Q: What does r2SCAN+D3(BJ) give for VMo2WTe8 (Pm, no. 6)?
A: The average DOS within approximately ±0.4 eV of the Fermi level is 0.348 states/eV per atom.

Q: What does rev-vdW-DF2 give for ZrNbN2 (P4/mmm, no. 123)?
A: The cell volume per atom is 11.3 Å³/atom.

Q: What does DFT-PBE give for rock-salt InP?
A: The average DOS within approximately ±0.2 eV of the Fermi level is 0.525 states/eV per atom and the average electron speed at the Fermi level is 7.166 10⁵ m/s.

Task: estimate the PET-MAD-S 1.6 (machine-learned potential) result for Hg3PbSe2Te2 (R3m, no. 160).
Answer: cell volume per atom 27.6 Å³/atom